With r²SCAN+rVV10, we obtain for Ag4BrCl6 in Cm an atomic volume of 25 Å³/atom.
With r2SCAN meta-GGA, we obtain for Cu8Al2Si in C2/m an atomic volume of 12 Å³/atom.
With r2SCAN meta-GGA, we obtain for VIr2Pd in Amm2 an atomic volume of 14 Å³/atom.
With r²SCAN+rVV10, we obtain for Rb3Tl2Br9 in P-3m1 an atomic volume of 34 Å³/atom.
With r²SCAN+rVV10, we obtain for LuCl3 in C2/m an atomic volume of 28 Å³/atom.
With r2SCAN meta-GGA, we obtain for W6B4C in Pbam an atomic volume of 11 Å³/atom.
Calculations on Rb3Ca2NpSe6 in C2/m with r²SCAN+rVV10 yield an atomic volume of 31 Å³/atom.
Calculations on AgVO(AsO4) in C2/c with r²SCAN+U yield an atomic volume of 12 Å³/atom.